Computed values

gaseous Ti(MeCp)Cl3⁻, doublet, anion of: trichloro(methylcyclopentadienyl)titanium
functional: ωB97X-D3(BJ)
smallest Cl-Ti-MeCp angle: 112 degrees
largest Cl-Ti-MeCp angle: 120 degrees